DFT results

At the a learned potential, quasi-harmonic to first order, on a structure that the potential relaxed and DFT didn't level, tetragonal CrGeO4 (I41md) shows a direction-averaged linear CTE at 300 K (MLIP) of 5.2 10⁻⁶/K, a mean linear thermal expansion coefficient from 300 to 1000 K predicted by a machine-learning potential of 7.0 10⁻⁶/K, an average Grüneisen parameter at 300 K from a machine-learning potential of 1.31, a thermal pressure coefficient at 300 K from a machine-learning potential of 4.06 MPa/K, a MLIP-predicted coefficient of thermal expansion αa at 300 K of 7.0 10⁻⁶/K and a coefficient of thermal expansion in the b direction at 300 K calculated with a machine learning interatomic potential of 7.0 10⁻⁶/K.